Computed values

| crystal | space group | method | result |
|---|---|---|---|
| Ga4NPAs2 | P-4m2 | r2SCAN meta-GGA | computed smallest direct gap 0.372 eV |
| CaTiPt6 | P4/mmm | PET-OMat-S (machine-learned potential) | lowest Γ-point phonon frequency excluding acoustic modes (imaginary reported as negative) 72.35 cm^-1 |